Simulation summary

r²SCAN run on potassium ditungstate (P21/c) finished: crystal density = 5.78 g/cc, signed distance to the hull of all other phases (positive above) = -20 meV/atom, cohesive energy (E_coh) = 5.81 eV per atom